Simulation summary

hybrid DFT (HSE06) predicts that near-interfacial V_O in model 2 of an amorphous SiO2/InGaZnO4 bilayer, both layers amorphous (3.2 angstroms inside the InGaZnO4 (amorphous) from interface 1) (remark: one site in one model; one charge is only metastable; the glass itself may hold the carrier; the defect moves or rebonds away from this site; a lower state of another sort isn't counted; an unsure charge correction; a lower structure may be missing; this method missed its lab check) has an E_t − E_v (+2/0), a-InGaZnO4 of 2.84 eV.